LuYO4 in Cm, (010) slab, 5.4 Å film
functional: DFT-r2SCAN
ionization energy: 4.04 eV

KICl2 in C2/c, (001) slab, 13.0 Å film
functional: DFT-HSE06
ionization energy: 7.02 eV

In3PAs2 in Imm2, (100) slab, 8.5 Å film
functional: LAK
ionization energy: 5.33 eV

AgH3NBr in P21/m, (010) slab, 11.8 Å film
functional: vdW-DF2
ionization energy: 5.65 eV

CuZn2P2O8 in P-1, (001) slab, 6.1 Å film
functional: r²SCAN+D3(BJ)
ionization energy: 7.71 eV

PtTeCl2 in P-1, 2D sheet, 2 layers
functional: TASK
ionization energy: 7.17 eV

ScAlTa2O8 in Cmmm, (010) slab, 10.1 Å film
functional: HSEsol
ionization energy: 8.08 eV

KAuI4 in P21/c, (001) surface, 20.3 Å film
functional: HISS
ionization energy: 6.42 eV

LaSeF in P63/mmc, (11-20) slab, 4.2 Å film
functional: DFT-HSE06
ionization energy: 6.46 eV

Tl2HSBr in P21/m, (100) slab, 12.0 Å film
functional: DFT-PBEsol
ionization energy: 4.88 eV

CdZn2S3 in Imm2, (100) slab, 9.7 Å film
functional: HISS
ionization energy: 7.03 eV

ordered Mg0.2Zn0.8S0.6Te0.4 in R3m, (11-20) slab, 6.0 Å film
functional: DFT-r2SCAN
ionization energy: 5.94 eV

ZrW2O8 in P-3m1, 2D sheet, 2 layers
functional: HSE06+D3(BJ)
ionization energy: 10.12 eV

VSe2H in R3m, 2D sheet, 2 layers
functional: vdW-DF3-opt1
ionization energy: 5.76 eV

Cd2HgSSe2 in Cmc21, (110) surface, 12.8 Å film
functional: HISS+SOC
ionization energy: 6.48 eV

ordered MoS0.5SeTe0.5, Te-site Sb in a sheet, 25% Sb
functional: DFT-HSE06
remark: doubtful
ionization energy: 5.63 eV

Ag2HgGeSe4 in I-42m, (100) slab, 8.8 Å film
functional: DFT-HSE06
ionization energy: 6.19 eV

ordered In0.8Ga0.2P0.8As0.2 in Imm2, (100) slab, 6.2 Å film
functional: DFT-r2SCAN
ionization energy: 5.23 eV

CaBiO2Cl in P21/m, (010) slab, 10.2 Å film
functional: SCAN+rVV10
ionization energy: 5.71 eV

YHOSe in P21/m, (100) surface, 20.6 Å film
functional: r²SCAN+D3(BJ)-ATM
ionization energy: 5.44 eV

GaAl2PSb2 in Imm2, (100) slab, 4.2 Å film
functional: N12-SX
ionization energy: 5.57 eV

PbHfO3 in C2/m, (110) surface, 14.9 Å film
functional: DFT-HSE06
ionization energy: 5.49 eV

ordered Cs0.5Rb0.5SbS2 in C2, (100) slab, 19.7 Å film
functional: vdW-DF-C09
ionization energy: 4.29 eV

MgAuBiTe3 in P21/m, (010) surface, 8.8 Å film
functional: DFT-PBEsol
ionization energy: 5.20 eV